Computed values

wurtzite CdS in P6$_3$mc, K$_{\mathrm{Cd}}$ by r2SCAN+rVV10 => shortest K–S bond length, q = +1 2.85 Å, magnitude of the K displacement from its lattice site for defect charge +1 1.93 Å, shortest K–S bond length, q = 0 2.86 Å, magnitude of the K displacement from its lattice site for defect charge 0 0.53 Å